Simulation summary

1. orthorhombic Ti2TaNbB8 (Pmmm): PET-OMat-S (machine-learned potential) (remark: without LO-TO splitting) highest Γ-point phonon frequency 835 1/cm
2. AlBSb2, sheet: LDA (remark: without LO-TO splitting) highest Γ-point phonon frequency 684 1/cm
3. hexagonal InGaSe2 (P-6m2): PET-OMat-S+D3(BJ) (machine-learned potential) (remark: without LO-TO splitting) highest Γ-point phonon frequency 286 1/cm
4. trigonal Al3PAs2 (P3m1): LDA (remark: without LO-TO splitting) highest Γ-point phonon frequency 433 1/cm
5. orthorhombic PtSi (Pnma), -2% biaxial strain in the (001) plane: PBEsol (remark: without LO-TO splitting) highest Γ-point phonon frequency 414 1/cm
6. tetragonal ZrNbN2 (P4/mmm), -2.4% biaxial strain in the (110) plane: SevenNet-l3i5 (machine-learned potential) (remark: without LO-TO splitting) highest Γ-point phonon frequency 541 1/cm
7. monoclinic PtPdSi2 (P2_1/m), -2% biaxial strain in the (010) plane: PET-OMat-S (machine-learned potential) (remark: without LO-TO splitting) highest Γ-point phonon frequency 396 1/cm
8. monoclinic CoNi7SiGe7 (Cm): PET-OMat-S (machine-learned potential) (remark: without LO-TO splitting) highest Γ-point phonon frequency 361 1/cm